Calculated properties

- α-cristobalite SiO2(101) with 4.9 single silanols per nm², reaction O-WF5* + H2O + H2O → O-WF4(OH)* + HF + H2O (co-reactant's ligand exchange; following O-H* + WF6 → O-WF5* + HF; the grafted W is bonded to one O of the surface), 1.63 nm² cell: HSE06-D3(BJ)//r2SCAN+rVV10 (remark: not checked against measurements) adsorption energy of both molecules together, before reaction, negative if bound -1.38 eV, reaction energy from separated reactants to separated products 0.01 eV, E(separated products, best site found) − E(separated reactants) -0.10 eV, reaction energy from separated reactants to adsorbed products, before desorption -1.35 eV, total desorption energy of the two gaseous products 1.36 eV